Calculated properties

According to PET-MAD-S 1.6 (machine-learned potential), Mo$_{2}$Nb$_{3}$N$_{5}$ in R$\bar{3}$m has a G$_{H}$ of 42.61 GPa, a Young's modulus (Voigt–Reuss–Hill average) of 121.2 GPa, an elastic stiffness constant C$_{11}$ of 331.4 GPa, an elastic stiffness constant C$_{12}$ of 229.4 GPa, an elastic stiffness constant C$_{13}$ of 225.0 GPa and an elastic stiffness constant C$_{33}$ of 308.1 GPa.
According to MACE-MPA-0 (machine-learned potential), VZr$_{4}$Ti$_{3}$Si$_{8}$ in Pm has a G$_{H}$ of 93.81 GPa and a Young's modulus (Voigt–Reuss–Hill average) of 232.1 GPa.
At the PET-MAD-S 1.6 (machine-learned potential) level, GeSc$_{2}$Se$_{2}$Te$_{2}$ in R3m shows a G$_{H}$ of 6.51 GPa, a Young's modulus (Voigt–Reuss–Hill average) of 17.72 GPa, an elastic stiffness constant C$_{11}$ of 44.27 GPa, an elastic stiffness constant C$_{12}$ of 26.38 GPa, an elastic stiffness constant C$_{13}$ of 10.54 GPa and an elastic stiffness constant C$_{33}$ of 24.07 GPa.
At the DFT (LDA) level, BaSrPb2O6 in Fm-3m (remark: doubtful) shows a G$_{H}$ of 69.00 GPa, a Young's modulus (Voigt–Reuss–Hill average) of 176.2 GPa, an elastic stiffness constant C$_{11}$ of 258.6 GPa, an elastic stiffness constant C$_{12}$ of 67.79 GPa, an elastic stiffness constant C$_{44}$ of 55.41 GPa and a Hill-averaged Poisson ratio of 0.277.
At the GFN1-xTB (tight binding) level, ordered Sn$_{0.25}$Ge$_{0.125}$Si$_{0.625}$ in Cmm2 shows a G$_{H}$ of 31.40 GPa, a Young's modulus (Voigt–Reuss–Hill average) of 82.07 GPa, a Hill-averaged Poisson ratio of 0.307, a Vickers hardness (empirical model) of 4.742 GPa, a longitudinal sound velocity v$_{l}$ (polycrystalline) of 5.334 km s⁻¹ and an aggregate shear-wave velocity V$_{S}$ of 2.817 km s⁻¹.
At the GFN1-xTB (tight binding) level, Sn$_{6}$S in P$\bar{3}$1c shows a G$_{H}$ of 40.39 GPa, a Young's modulus (Voigt–Reuss–Hill average) of 110.1 GPa, an elastic stiffness constant C$_{11}$ of 210.9 GPa, an elastic stiffness constant C$_{12}$ of 108.8 GPa, an elastic stiffness constant C$_{13}$ of 87.79 GPa and an elastic stiffness constant C$_{33}$ of 219.0 GPa.
At the DFT-PBE level, wurtzite MgS shows a G$_{H}$ of 19.56 GPa, a Young's modulus (Voigt–Reuss–Hill average) of 52.55 GPa, an elastic stiffness constant C$_{11}$ of 84.69 GPa, an elastic stiffness constant C$_{12}$ of 46.46 GPa and an elastic stiffness constant C$_{13}$ of 39.90 GPa.
At the PET-OMat-S (machine-learned potential) level, Cr3Ru3P2 in Pm shows a G$_{H}$ of 82.12 GPa, a Young's modulus (Voigt–Reuss–Hill average) of 219.0 GPa, a Hill-averaged Poisson ratio of 0.334, a longitudinal sound velocity v$_{l}$ (polycrystalline) of 6.237 km s⁻¹, an aggregate shear-wave velocity V$_{S}$ of 3.117 km s⁻¹ and an elastic Debye temperature θ$_{D}$ of 445.1 K.
According to GFN1-xTB (tight binding), r-BN in R3m has a G$_{H}$ of 78.82 GPa, a Young's modulus (Voigt–Reuss–Hill average) of 195.6 GPa, an elastic stiffness constant C$_{11}$ of 838.5 GPa, an elastic stiffness constant C$_{12}$ of 238.8 GPa and an elastic stiffness constant C$_{13}$ of 1.17 GPa. Experimentally, BN (cubic, F-43m) has a shear modulus of 409 GPa (isotropic average). Experimentally, BN (hexagonal, P63/mmc) has a Young's modulus of 84 GPa (ceramic).
According to PET-OMat-S (machine-learned potential), PdNi$_{3}$Si$_{4}$ in Pm has a G$_{H}$ of 60.41 GPa, a Young's modulus (Voigt–Reuss–Hill average) of 160.7 GPa, a Hill-averaged Poisson ratio of 0.330, a longitudinal sound velocity v$_{l}$ (polycrystalline) of 6.119 km s⁻¹, an aggregate shear-wave velocity V$_{S}$ of 3.080 km s⁻¹ and an elastic Debye temperature θ$_{D}$ of 438.8 K.
At the MACE-MPA-0 (machine-learned potential) level, Al3V3N8 in P-6 shows a G$_{H}$ of 38.21 GPa, a Young's modulus (Voigt–Reuss–Hill average) of 104.8 GPa, an elastic stiffness constant C$_{11}$ of 176.6 GPa, an elastic stiffness constant C$_{12}$ of 120.4 GPa, an elastic stiffness constant C$_{13}$ of 91.76 GPa and an elastic stiffness constant C$_{33}$ of 259.4 GPa.
At the PET-OMAD-S (machine-learned potential) level, Ti2WCN2 in Imm2 shows a G$_{H}$ of 162.0 GPa, a Young's modulus (Voigt–Reuss–Hill average) of 407.8 GPa, a Hill-averaged Poisson ratio of 0.259, a longitudinal sound velocity v$_{l}$ (polycrystalline) of 7.381 km s⁻¹, an aggregate shear-wave velocity V$_{S}$ of 4.212 km s⁻¹ and an elastic Debye temperature θ$_{D}$ of 653.7 K.